Relaxed structures from a DFT study of Ni on Si's site at the Si core of the basal 90° Shockley partial in SiC (P63mc)

They can include metastable forms and reference structures, such as a clean host or a free molecule. Learned potentials proposed many of the starting structures, and made any amorphous part.

The defect in the dipole's cell (C448NiSi447, charge -2), relaxed in r2SCAN:
896
Lattice="19.5304 -20.1947 -1.4829 17.7455 20.1947 1.5496 0 0 12.3107" pbc="T T T"
C 7.011 -2.978 -0.083
Si 5.332 -2.253 -0.101
C 19.098 -17.971 -0.028
Si 20.892 -17.348 -0.03
C 20.98 -15.452 -0.007
C 15.685 -15.426 -0.005
Si 17.453 -14.806 -0.003
Si 22.771 -14.828 -0.002
C 17.497 -12.909 0.017
C 22.813 -12.923 0.024
Si 15.732 -12.28 0.018
Si 21.038 -12.288 0.022
Si 26.387 -12.315 0.046
C 10.428 -10.412 0.027
C 15.736 -10.396 0.036
C 21.052 -10.391 0.04
Si 13.961 -9.781 0.036
Si 19.271 -9.761 0.042
Si 24.618 -9.748 0.048
C 8.648 -7.948 0.007
Si 10.421 -7.357 0.039
C 31.817 -5.336 0.03
Si 6.934 -4.852 -0.031
Si 28.188 -4.583 0.044
C 33.739 -2.817 0.001
C 28.182 -2.65 0.015
Si 31.958 -2.155 -0.01
C 26.398 -10.4 0.051
C 13.942 -7.899 0.053
C 19.252 -7.863 0.06
C 24.615 -7.835 0.061
C 29.974 -7.834 0.052
Si 15.698 -7.26 0.061
Si 21.025 -7.229 0.063
Si 26.4 -7.178 0.062
C 10.413 -5.506 0.063
C 15.647 -5.374 0.084
C 20.972 -5.338 0.082
C 26.386 -5.268 0.073
Si 12.141 -4.819 0.085
Si 17.396 -4.727 0.087
Si 22.745 -4.688 0.086
C 12.086 -2.933 0.131
C 17.282 -2.835 0.109
C 22.63 -2.797 0.109
Si 15.487 -2.219 0.121
Si 20.807 -2.185 0.108
Si 26.279 -2.067 0.105
C 15.26 -0.334 0.148
C 20.59 -0.303 0.124
Si 18.784 0.322 0.12
Si 10.322 -2.408 0.157
C 25.968 -0.197 0.221
Si 13.433 0.278 0.196
Si 24.126 0.382 0.151
C 9.899 -0.574 0.453
C 8.31 -0.558 1.102
C 4.436 -2.874 1.45
Si 7.89 -2.391 1.443
C 2.93 -0.318 1.416
C 29.698 -0.24 1.392
Si 4.755 0.292 1.368
C 4.936 2.183 1.432
Si 6.775 2.767 1.439
Si 18.235 -17.335 1.514
C 23.654 -15.472 1.533
C 18.326 -15.441 1.533
Si 14.826 -14.779 1.536
Si 20.104 -14.814 1.536
Si 7.767 -7.349 1.539
C 7.779 -5.492 1.522
C 31.019 -2.788 1.537
Si 2.71 -2.213 1.454
Si 34.665 -2.186 1.533
Si 29.239 -2.023 1.498
C 34.879 -0.294 1.5
Si 36.674 0.331 1.508
Si 31.398 0.365 1.457
C 31.581 2.266 1.518
Si 33.34 2.873 1.523
Si 28.156 3.036 1.537
C 6.818 4.675 1.495
Si 10.429 10.437 1.544
C 15.799 12.307 1.532
C 21.098 12.285 1.535
Si 17.582 12.932 1.529
Si 22.87 12.888 1.536
Si 12.242 12.969 1.53
C 17.643 14.824 1.509
C 22.908 14.766 1.513
Si 14.095 15.484 1.507
Si 19.432 15.453 1.503
C 19.554 17.349 1.473
Si 17.806 17.995 1.475
C 14.856 -12.892 1.556
C 20.15 -12.914 1.557
C 25.487 -12.947 1.577
Si 13.088 -12.274 1.556
Si 18.379 -12.285 1.559
Si 23.71 -12.295 1.568
C 13.088 -10.403 1.572
C 18.388 -10.394 1.577
C 23.725 -10.391 1.583
Si 11.313 -9.807 1.569
Si 16.612 -9.766 1.578
Si 21.942 -9.754 1.583
Si 27.291 -9.747 1.593
C 11.303 -7.942 1.579
C 16.59 -7.874 1.597
C 21.93 -7.85 1.599
C 27.297 -7.824 1.599
Si 13.055 -7.299 1.594
Si 18.354 -7.242 1.601
Si 23.711 -7.205 1.602
Si 29.083 -7.173 1.592
C 13.021 -5.423 1.619
C 18.298 -5.354 1.621
C 23.671 -5.308 1.619
C 29.1 -5.254 1.582
Si 9.543 -4.917 1.603
Si 14.755 -4.753 1.627
Si 20.06 -4.712 1.624
Si 30.931 -4.668 1.566
Si 25.457 -4.636 1.617
C 19.94 -2.82 1.644
C 25.37 -2.738 1.641
Si 18.135 -2.201 1.648
Si 23.515 -2.151 1.646
C 10.511 2.084 1.649
C 15.942 2.201 1.646
C 21.256 2.231 1.634
C 26.416 2.413 1.64
Si 12.306 2.768 1.646
Si 17.707 2.836 1.634
Si 23 2.875 1.632
C 12.237 4.67 1.603
C 17.616 4.725 1.607
C 22.923 4.764 1.605
C 28.165 4.901 1.571
Si 8.625 5.286 1.561
Si 14.022 5.33 1.601
Si 19.383 5.364 1.602
Si 24.67 5.434 1.595
Si 29.937 5.449 1.55
C 8.635 7.216 1.555
C 13.992 7.236 1.578
C 19.339 7.258 1.581
C 24.642 7.309 1.579
C 29.953 7.326 1.567
Si 12.204 7.863 1.569
Si 17.56 7.879 1.577
Si 22.871 7.895 1.578
Si 28.177 7.919 1.569
C 12.207 9.773 1.551
C 17.55 9.77 1.557
C 22.855 9.77 1.563
Si 15.776 10.407 1.551
Si 21.089 10.398 1.556
Si 26.397 10.381 1.567
C 9.558 -3.086 1.667
C 14.655 -2.859 1.658
Si 12.871 -2.261 1.68
C 17.928 -0.316 1.66
C 23.266 -0.272 1.677
Si 16.115 0.308 1.677
Si 21.454 0.34 1.656
C 12.58 -0.378 1.762
Si 26.723 0.574 1.817
Si 10.708 0.185 1.892
Si 7.491 0.207 2.749
Si 28.876 0.555 2.801
C 5.619 -0.359 2.878
Si 20.894 -17.347 3.048
Si 6.934 -4.851 3.046
C 7.011 -2.978 2.995
Si 5.332 -2.253 2.977
C 32.266 -0.266 3.012
Si 2.067 0.32 2.964
Si 34.037 0.345 3.042
C 7.684 2.104 2.969
C 2.238 2.212 2.987
Si 4.05 2.825 2.979
Si 5.927 5.332 3.035
C 14.976 14.836 3.05
C 20.288 14.808 3.047
Si 22.068 15.423 3.043
Si 16.775 15.466 3.044
C 16.897 17.361 3.02
C 19.101 -17.97 3.052
C 20.981 -15.452 3.071
C 15.687 -15.424 3.072
Si 17.456 -14.804 3.075
Si 22.771 -14.828 3.076
C 17.498 -12.908 3.095
C 22.813 -12.922 3.101
Si 15.733 -12.278 3.097
Si 21.039 -12.287 3.1
Si 26.387 -12.314 3.124
C 10.429 -10.409 3.106
C 15.736 -10.395 3.114
C 21.052 -10.391 3.118
C 26.398 -10.399 3.129
Si 13.962 -9.78 3.114
Si 19.272 -9.76 3.12
Si 24.619 -9.746 3.126
C 8.648 -7.947 3.084
C 13.942 -7.899 3.131
C 19.252 -7.863 3.137
C 24.617 -7.831 3.139
C 29.975 -7.833 3.132
Si 10.421 -7.356 3.117
Si 15.698 -7.259 3.139
Si 21.025 -7.228 3.141
Si 26.402 -7.172 3.139
C 10.413 -5.506 3.14
C 26.388 -5.257 3.149
C 31.817 -5.326 3.112
Si 28.188 -4.564 3.111
C 33.742 -2.817 3.08
C 28.178 -2.605 3.08
Si 31.968 -2.145 3.06
C 34.204 2.239 3.06
C 29.008 2.412 3.06
Si 9.544 2.691 3.139
Si 30.76 2.942 3.055
C 9.527 4.624 3.119
C 14.937 4.708 3.146
C 20.277 4.738 3.144
C 25.54 4.844 3.14
C 30.811 4.823 3.084
Si 11.32 5.295 3.132
Si 16.712 5.352 3.141
Si 22.035 5.381 3.139
Si 27.296 5.479 3.103
C 11.31 7.217 3.11
C 16.672 7.25 3.119
C 21.995 7.27 3.12
C 27.288 7.344 3.112
Si 9.53 7.865 3.095
Si 14.886 7.871 3.114
Si 20.221 7.883 3.117
Si 25.518 7.918 3.116
C 9.537 9.784 3.084
C 14.883 9.769 3.094
C 20.206 9.769 3.098
C 25.508 9.781 3.107
Si 13.105 10.414 3.088
Si 18.438 10.404 3.092
Si 23.737 10.389 3.099
C 13.128 12.321 3.073
C 18.457 12.299 3.072
C 23.738 12.263 3.08
Si 14.918 12.944 3.068
Si 20.232 12.919 3.07
C 15.647 -5.374 3.162
C 20.973 -5.337 3.159
Si 12.141 -4.819 3.162
Si 17.396 -4.727 3.164
Si 22.746 -4.687 3.161
C 12.086 -2.933 3.209
C 17.282 -2.834 3.186
C 22.632 -2.794 3.182
Si 10.322 -2.408 3.234
Si 15.487 -2.219 3.198
Si 20.808 -2.185 3.182
Si 26.246 -2.062 3.185
C 15.26 -0.334 3.225
C 20.596 -0.301 3.193
Si 18.786 0.323 3.193
Si 24.085 0.371 3.238
C 13.248 2.169 3.197
C 18.61 2.215 3.175
C 23.865 2.263 3.181
Si 15.023 2.816 3.18
Si 20.365 2.85 3.169
Si 25.57 2.975 3.165
C 25.875 -0.211 3.315
Si 13.433 0.278 3.273
C 9.899 -0.574 3.53
C 8.31 -0.558 4.179
C 29.633 -0.184 4.414
Si 4.755 0.293 4.446
C 4.436 -2.874 4.528
Si 7.891 -2.391 4.52
Si 2.71 -2.213 4.532
C 2.929 -0.318 4.495
Si 31.414 0.382 4.523
C 4.935 2.183 4.51
Si 6.775 2.767 4.517
C 18.006 19.891 4.529
Si 18.235 -17.336 4.594
C 23.654 -15.472 4.611
C 18.325 -15.442 4.612
Si 14.826 -14.781 4.614
Si 20.104 -14.814 4.614
C 14.855 -12.893 4.633
C 20.149 -12.914 4.635
Si 13.088 -12.275 4.635
Si 18.379 -12.285 4.637
Si 23.71 -12.295 4.646
C 13.088 -10.404 4.65
Si 11.313 -9.806 4.647
Si 7.767 -7.349 4.617
C 7.78 -5.492 4.6
Si 30.925 -4.655 4.644
C 31.002 -2.76 4.615
Si 34.667 -2.184 4.612
Si 29.211 -2.033 4.579
C 34.889 -0.292 4.587
Si 36.68 0.332 4.59
C 31.585 2.277 4.592
Si 33.352 2.878 4.601
Si 28.167 3.021 4.607
C 6.818 4.675 4.573
C 28.173 4.878 4.629
Si 8.625 5.286 4.639
Si 29.944 5.449 4.625
C 8.635 7.217 4.633
C 29.951 7.324 4.643
Si 12.204 7.863 4.647
Si 28.177 7.924 4.648
C 12.207 9.773 4.63
C 17.55 9.77 4.635
C 22.854 9.771 4.64
Si 10.43 10.437 4.622
Si 15.776 10.407 4.629
Si 21.088 10.398 4.634
Si 26.397 10.383 4.645
C 15.8 12.307 4.61
C 21.098 12.286 4.613
Si 17.582 12.932 4.607
Si 22.87 12.889 4.614
Si 12.242 12.973 4.61
C 17.644 14.824 4.587
C 22.908 14.766 4.591
Si 14.098 15.485 4.586
Si 19.432 15.453 4.581
C 19.554 17.349 4.551
Si 17.807 17.996 4.554
C 25.487 -12.947 4.655
C 18.388 -10.394 4.655
C 23.725 -10.39 4.661
Si 16.612 -9.766 4.657
Si 21.942 -9.754 4.661
Si 27.291 -9.745 4.671
C 11.303 -7.941 4.657
C 16.59 -7.874 4.675
C 21.929 -7.85 4.677
C 27.297 -7.82 4.676
Si 13.055 -7.298 4.672
Si 18.354 -7.242 4.679
Si 23.71 -7.205 4.68
Si 29.081 -7.167 4.667
C 13.021 -5.423 4.697
C 18.298 -5.354 4.699
C 23.669 -5.309 4.696
C 29.095 -5.239 4.655
Si 9.543 -4.917 4.681
Si 14.755 -4.752 4.705
Si 20.06 -4.711 4.701
Si 25.453 -4.637 4.696
C 9.558 -3.086 4.745
C 14.655 -2.859 4.736
C 19.941 -2.819 4.72
C 25.358 -2.741 4.723
Si 18.135 -2.201 4.724
Si 23.502 -2.15 4.726
C 17.93 -0.316 4.736
Si 21.436 0.34 4.739
C 10.511 2.084 4.726
C 15.941 2.201 4.723
C 21.249 2.231 4.713
C 26.427 2.397 4.706
Si 12.306 2.768 4.724
Si 17.706 2.836 4.711
Si 22.991 2.876 4.71
C 12.238 4.67 4.681
C 17.616 4.725 4.684
C 22.918 4.765 4.683
Si 14.022 5.33 4.679
Si 19.382 5.364 4.679
Si 24.663 5.436 4.672
C 13.992 7.237 4.656
C 19.339 7.258 4.658
C 24.638 7.309 4.657
Si 17.56 7.879 4.655
Si 22.868 7.896 4.656
Si 12.871 -2.261 4.758
C 12.581 -0.378 4.84
C 23.231 -0.274 4.765
Si 16.116 0.308 4.753
Si 26.639 0.547 4.915
Si 10.708 0.185 4.969
Si 7.491 0.207 5.827
Si 28.832 0.553 5.899
C 5.619 -0.359 5.956
Si 2.067 0.321 6.045
C 7.684 2.104 6.046
C 19.095 -17.971 6.132
Si 20.891 -17.348 6.127
C 20.979 -15.452 6.149
Si 6.934 -4.852 6.124
C 7.011 -2.978 6.072
Si 5.332 -2.253 6.054
Si 31.96 -2.145 6.146
C 32.239 -0.262 6.084
Si 34.028 0.347 6.118
C 2.237 2.213 6.066
C 34.201 2.239 6.14
C 29.001 2.403 6.132
Si 4.05 2.825 6.058
Si 30.759 2.939 6.137
Si 5.927 5.332 6.113
C 18.457 12.3 6.15
Si 14.918 12.945 6.147
Si 20.232 12.92 6.148
C 14.977 14.838 6.129
C 20.288 14.809 6.125
Si 22.068 15.423 6.121
Si 16.776 15.466 6.123
C 16.897 17.362 6.099
C 15.683 -15.426 6.15
Si 17.453 -14.806 6.154
Si 22.77 -14.828 6.154
C 17.497 -12.909 6.172
C 22.812 -12.923 6.179
Si 15.731 -12.28 6.175
Si 21.038 -12.288 6.178
Si 26.387 -12.314 6.201
C 10.429 -10.412 6.182
C 15.736 -10.397 6.192
C 21.051 -10.392 6.196
C 26.398 -10.399 6.206
Si 13.962 -9.781 6.192
Si 19.271 -9.761 6.198
Si 24.619 -9.746 6.203
C 8.648 -7.948 6.162
C 13.942 -7.899 6.209
C 19.252 -7.863 6.215
C 24.616 -7.831 6.216
C 29.973 -7.829 6.207
Si 10.421 -7.357 6.195
Si 15.698 -7.259 6.216
Si 21.025 -7.229 6.219
Si 26.401 -7.173 6.218
C 10.413 -5.506 6.218
C 15.647 -5.374 6.239
C 20.971 -5.338 6.237
C 26.385 -5.256 6.228
C 31.813 -5.319 6.187
Si 12.141 -4.819 6.24
Si 17.397 -4.727 6.242
Si 22.744 -4.688 6.24
Si 28.183 -4.567 6.191
C 33.735 -2.813 6.157
C 28.17 -2.602 6.157
Si 9.544 2.691 6.217
Si 20.36 2.851 6.247
Si 25.57 2.974 6.241
C 9.527 4.624 6.196
C 14.937 4.708 6.224
C 20.274 4.739 6.223
C 25.54 4.841 6.209
C 30.809 4.819 6.16
Si 11.32 5.295 6.21
Si 16.713 5.352 6.219
Si 22.032 5.383 6.217
Si 27.3 5.466 6.176
C 11.31 7.217 6.188
C 16.672 7.25 6.197
C 21.993 7.271 6.197
C 27.292 7.333 6.183
Si 9.53 7.865 6.173
Si 14.885 7.871 6.192
Si 20.22 7.884 6.194
Si 25.519 7.916 6.191
C 9.536 9.784 6.161
C 14.882 9.769 6.172
C 20.206 9.769 6.176
C 25.51 9.779 6.184
Si 13.105 10.415 6.166
Si 18.437 10.404 6.17
Si 23.737 10.388 6.177
C 13.128 12.323 6.151
C 23.738 12.263 6.158
C 12.086 -2.933 6.287
C 17.283 -2.834 6.263
C 22.626 -2.796 6.262
Si 10.322 -2.408 6.312
Si 15.488 -2.219 6.276
Si 20.804 -2.184 6.262
Si 26.23 -2.068 6.268
C 15.262 -0.334 6.303
C 20.583 -0.301 6.276
Si 18.781 0.323 6.274
Si 24.054 0.371 6.322
C 13.248 2.169 6.275
C 18.606 2.215 6.253
C 23.863 2.264 6.254
Si 15.024 2.816 6.258
C 25.835 -0.217 6.408
Si 13.433 0.278 6.351
C 9.899 -0.574 6.608
C 8.31 -0.558 7.257
C 29.607 -0.195 7.463
Si 4.756 0.292 7.524
C 4.437 -2.874 7.605
Si 7.891 -2.391 7.598
Si 2.711 -2.213 7.61
C 2.931 -0.318 7.573
Si 31.39 0.38 7.609
C 4.936 2.183 7.588
Si 6.775 2.767 7.595
C 19.554 17.35 7.629
Si 17.806 17.996 7.633
C 18.005 19.892 7.612
Si 18.226 -17.338 7.674
C 23.654 -15.473 7.689
C 18.321 -15.443 7.69
Si 14.82 -14.785 7.694
Si 20.101 -14.815 7.692
C 14.854 -12.896 7.711
C 20.148 -12.915 7.713
C 25.486 -12.947 7.732
Si 13.086 -12.278 7.714
Si 18.378 -12.286 7.715
Si 23.71 -12.295 7.723
C 13.087 -10.405 7.727
C 18.388 -10.395 7.733
C 23.724 -10.391 7.738
Si 11.313 -9.808 7.725
Si 16.612 -9.767 7.734
Si 21.942 -9.754 7.738
Si 27.291 -9.746 7.748
C 11.303 -7.943 7.734
Si 7.767 -7.35 7.695
Si 13.055 -7.299 7.749
Si 29.08 -7.168 7.744
C 7.78 -5.492 7.678
C 29.092 -5.242 7.732
Si 30.921 -4.657 7.725
C 30.994 -2.762 7.697
Si 34.658 -2.183 7.693
Si 29.201 -2.042 7.67
C 34.868 -0.291 7.667
Si 36.67 0.332 7.67
C 31.576 2.273 7.671
Si 33.344 2.875 7.682
Si 28.162 3.015 7.696
C 6.818 4.675 7.65
C 28.173 4.872 7.703
Si 8.625 5.286 7.717
Si 24.664 5.438 7.746
Si 29.942 5.445 7.706
C 8.635 7.217 7.71
C 13.992 7.237 7.733
C 19.339 7.258 7.737
C 24.639 7.31 7.731
C 29.952 7.321 7.721
Si 12.204 7.863 7.725
Si 17.56 7.879 7.733
Si 22.869 7.897 7.733
Si 28.177 7.92 7.724
C 12.206 9.774 7.707
C 17.55 9.77 7.713
C 22.854 9.771 7.718
Si 10.429 10.439 7.699
Si 15.776 10.407 7.707
Si 21.088 10.398 7.711
Si 26.398 10.381 7.723
C 15.8 12.308 7.688
C 21.099 12.286 7.691
Si 17.582 12.933 7.685
Si 22.871 12.888 7.692
Si 12.241 12.977 7.686
C 17.644 14.824 7.665
C 22.908 14.766 7.668
Si 14.096 15.488 7.663
Si 19.432 15.453 7.659
C 16.59 -7.875 7.752
C 21.929 -7.851 7.754
C 27.296 -7.822 7.753
Si 18.354 -7.242 7.757
Si 23.709 -7.207 7.758
C 13.021 -5.423 7.775
C 18.298 -5.354 7.777
C 23.667 -5.31 7.774
Si 9.543 -4.917 7.758
Si 14.755 -4.752 7.783
Si 20.06 -4.711 7.78
Si 25.45 -4.64 7.778
C 9.558 -3.086 7.822
C 14.655 -2.859 7.813
C 19.941 -2.819 7.8
C 25.351 -2.743 7.805
Si 12.872 -2.261 7.835
Si 18.134 -2.201 7.804
Si 23.496 -2.151 7.807
C 17.928 -0.315 7.817
Si 16.115 0.308 7.833
Si 21.428 0.339 7.821
C 10.511 2.084 7.804
C 15.941 2.201 7.802
C 21.247 2.231 7.789
C 26.418 2.402 7.779
Si 12.306 2.768 7.801
Si 17.706 2.836 7.79
Si 22.988 2.878 7.787
C 12.238 4.67 7.758
C 17.616 4.725 7.763
C 22.918 4.766 7.758
Si 14.022 5.33 7.757
Si 19.382 5.364 7.758
C 12.581 -0.378 7.917
C 23.219 -0.275 7.85
Si 10.708 0.185 8.047
Si 26.622 0.548 7.986
Si 7.491 0.207 8.905
C 5.62 -0.36 9.034
Si 28.813 0.528 8.988
C 7.012 -2.978 9.15
Si 5.332 -2.253 9.132
Si 2.066 0.32 9.12
C 7.684 2.104 9.124
C 2.237 2.212 9.143
Si 4.05 2.825 9.135
C 19.096 -17.972 9.207
Si 20.891 -17.348 9.203
C 20.979 -15.453 9.226
C 15.677 -15.43 9.23
Si 17.448 -14.809 9.232
Si 22.77 -14.829 9.232
C 8.648 -7.949 9.24
Si 6.934 -4.852 9.202
C 33.726 -2.81 9.235
C 28.153 -2.628 9.233
Si 31.941 -2.143 9.237
C 32.199 -0.258 9.178
Si 34 0.346 9.204
C 34.188 2.238 9.222
C 28.992 2.386 9.208
Si 30.743 2.93 9.222
C 30.804 4.813 9.239
Si 5.927 5.332 9.191
Si 9.53 7.865 9.25
C 9.536 9.785 9.238
C 14.882 9.77 9.249
Si 13.104 10.416 9.243
Si 18.438 10.404 9.248
C 13.127 12.325 9.227
C 18.457 12.299 9.227
C 23.739 12.262 9.236
Si 14.918 12.946 9.224
Si 20.233 12.919 9.225
C 14.974 14.84 9.206
C 20.289 14.808 9.203
Si 22.068 15.423 9.198
Si 16.773 15.467 9.2
C 16.891 17.364 9.177
C 17.495 -12.911 9.25
C 22.812 -12.923 9.256
Si 15.73 -12.282 9.253
Si 21.038 -12.288 9.256
Si 26.387 -12.315 9.279
C 10.428 -10.413 9.259
C 15.735 -10.397 9.269
C 21.051 -10.392 9.273
C 26.398 -10.4 9.284
Si 13.961 -9.781 9.269
Si 19.271 -9.761 9.275
Si 24.618 -9.748 9.281
C 13.942 -7.899 9.286
C 19.252 -7.863 9.293
C 24.614 -7.834 9.294
C 29.973 -7.832 9.284
Si 10.421 -7.357 9.272
Si 15.698 -7.26 9.294
Si 21.025 -7.229 9.296
Si 26.399 -7.177 9.296
C 10.413 -5.506 9.296
C 15.647 -5.374 9.317
C 20.972 -5.338 9.315
C 26.381 -5.266 9.306
C 31.812 -5.324 9.264
Si 12.141 -4.819 9.318
Si 17.396 -4.727 9.32
Si 22.745 -4.688 9.32
Si 28.176 -4.575 9.27
C 17.282 -2.834 9.342
C 22.629 -2.796 9.345
Si 20.805 -2.184 9.342
Si 26.236 -2.066 9.346
C 18.609 2.215 9.332
C 23.858 2.266 9.326
Si 9.544 2.691 9.294
Si 15.023 2.817 9.336
Si 20.364 2.85 9.327
Si 25.562 2.988 9.313
C 9.527 4.624 9.274
C 14.937 4.708 9.302
C 20.277 4.739 9.301
C 25.538 4.85 9.28
Si 11.32 5.295 9.288
Si 16.712 5.352 9.297
Si 22.035 5.382 9.296
Si 27.303 5.463 9.256
C 11.31 7.217 9.265
C 16.671 7.25 9.274
C 21.995 7.271 9.275
C 27.292 7.333 9.258
Si 14.885 7.872 9.269
Si 20.221 7.883 9.272
Si 25.52 7.913 9.268
C 20.206 9.769 9.254
C 25.51 9.778 9.262
Si 23.738 10.387 9.254
C 12.086 -2.933 9.364
Si 10.322 -2.408 9.39
Si 15.487 -2.219 9.354
C 15.26 -0.334 9.381
C 20.586 -0.301 9.361
Si 13.433 0.278 9.429
Si 18.782 0.323 9.355
Si 24.062 0.375 9.398
C 13.248 2.169 9.353
C 25.839 -0.21 9.483
C 9.899 -0.574 9.685
C 8.31 -0.558 10.335
C 29.559 -0.284 10.479
C 2.93 -0.318 10.649
Si 4.756 0.292 10.601
Si 18.228 -17.338 10.747
C 4.436 -2.874 10.683
Si 7.891 -2.391 10.676
Si 2.71 -2.213 10.687
Si 29.184 -2.047 10.749
C 34.874 -0.294 10.735
Si 36.671 0.33 10.742
Si 31.307 0.378 10.721
C 4.936 2.183 10.665
Si 6.775 2.767 10.672
C 6.818 4.675 10.728
C 17.643 14.824 10.742
C 22.908 14.765 10.746
Si 14.092 15.489 10.741
Si 19.432 15.453 10.736
C 19.553 17.35 10.706
Si 17.805 17.996 10.709
C 18.004 19.891 10.686
C 23.654 -15.473 10.766
C 18.322 -15.444 10.766
Si 14.815 -14.787 10.772
Si 20.102 -14.815 10.769
C 14.854 -12.895 10.789
C 20.148 -12.915 10.79
C 25.487 -12.948 10.81
Si 13.087 -12.277 10.79
Si 18.378 -12.286 10.792
Si 23.71 -12.296 10.801
C 13.087 -10.404 10.804
C 18.388 -10.395 10.81
C 23.724 -10.392 10.816
Si 11.312 -9.808 10.802
Si 16.612 -9.767 10.811
Si 21.942 -9.754 10.816
Si 27.291 -9.748 10.826
C 11.302 -7.943 10.812
C 16.589 -7.875 10.83
C 21.929 -7.851 10.832
C 27.296 -7.826 10.831
Si 7.767 -7.35 10.772
Si 13.055 -7.299 10.827
Si 18.354 -7.243 10.834
Si 23.71 -7.207 10.836
Si 29.08 -7.172 10.822
C 7.78 -5.492 10.755
C 29.093 -5.252 10.81
Si 9.543 -4.917 10.836
Si 30.923 -4.663 10.805
C 30.996 -2.779 10.784
Si 34.66 -2.185 10.767
C 31.549 2.269 10.762
C 26.392 2.427 10.841
Si 33.322 2.868 10.765
Si 28.157 2.968 10.803
C 12.237 4.67 10.836
C 17.616 4.725 10.84
C 22.923 4.765 10.838
C 28.17 4.863 10.775
Si 8.625 5.286 10.794
Si 14.022 5.33 10.835
Si 19.384 5.364 10.836
Si 24.67 5.434 10.827
Si 29.933 5.437 10.786
C 8.635 7.216 10.788
C 13.992 7.237 10.811
C 19.339 7.258 10.814
C 24.641 7.308 10.811
C 29.952 7.319 10.799
Si 12.204 7.863 10.802
Si 17.56 7.879 10.81
Si 22.871 7.895 10.811
Si 28.178 7.917 10.8
C 12.206 9.773 10.784
C 17.55 9.77 10.79
C 22.855 9.77 10.796
Si 10.429 10.438 10.776
Si 15.776 10.407 10.785
Si 21.089 10.398 10.789
Si 26.398 10.38 10.8
C 15.8 12.307 10.765
C 21.099 12.285 10.768
Si 17.582 12.933 10.762
Si 22.871 12.888 10.769
Si 12.24 12.975 10.763
C 13.021 -5.423 10.852
C 18.298 -5.354 10.855
C 23.669 -5.31 10.853
Si 14.755 -4.753 10.86
Si 20.059 -4.712 10.858
Si 25.455 -4.641 10.856
C 9.558 -3.086 10.9
C 14.655 -2.859 10.891
C 19.94 -2.82 10.878
C 25.365 -2.743 10.886
Si 12.871 -2.261 10.913
Si 18.134 -2.201 10.882
Si 23.509 -2.15 10.888
C 17.927 -0.316 10.895
C 23.243 -0.273 10.933
Si 16.115 0.308 10.911
Si 21.443 0.34 10.903
C 10.511 2.084 10.882
C 15.942 2.201 10.879
C 21.254 2.231 10.87
Si 12.306 2.768 10.879
Si 17.707 2.836 10.868
Si 22.998 2.877 10.866
C 12.581 -0.378 10.995
Si 26.728 0.597 10.992
Si 10.708 0.185 11.125
Si 7.491 0.207 11.982
Ni 28.716 0.514 12.042
C 5.619 -0.359 12.111
C 32.229 -0.273 12.231
Si 2.067 0.32 12.197
C 7.684 2.104 12.202
C 2.237 2.212 12.219
Si 4.05 2.825 12.212
Si 34.012 0.342 12.267
C 34.195 2.235 12.293
C 28.942 2.449 12.34
Si 30.699 2.915 12.313
C 30.801 4.814 12.322
Si 5.927 5.332 12.268
Si 27.309 5.461 12.329
C 11.31 7.217 12.343
C 27.294 7.332 12.337
Si 9.53 7.865 12.327
Si 14.886 7.871 12.347
Si 20.222 7.883 12.35
Si 25.522 7.912 12.347
C 9.536 9.783 12.316
C 14.882 9.769 12.327
C 20.206 9.768 12.331
C 25.51 9.778 12.34
Si 13.105 10.414 12.32
Si 18.438 10.404 12.325
Si 23.738 10.387 12.332
C 13.127 12.321 12.303
C 18.457 12.299 12.305
C 23.739 12.262 12.313
Si 14.917 12.945 12.3
Si 20.232 12.919 12.303
C 14.975 14.838 12.281
C 20.288 14.808 12.28
Si 22.068 15.423 12.276
Si 16.774 15.466 12.277
C 16.894 17.362 12.252
C 13.248 2.169 12.431
C 18.611 2.215 12.41
C 23.874 2.266 12.409
Si 9.544 2.691 12.372
Si 15.024 2.816 12.413
Si 20.367 2.85 12.404
Si 25.581 2.979 12.397
C 9.527 4.624 12.351
C 14.937 4.708 12.379
C 20.278 4.738 12.379
C 25.546 4.845 12.369
Si 11.32 5.295 12.365
Si 16.713 5.352 12.374
Si 22.037 5.381 12.373
C 16.672 7.25 12.352
C 21.996 7.27 12.353
C 18.005 19.891 13.761
